We ran r2SCANh on o-LiMnO2 and found that its calculated band-gap energy is 2.76 eV.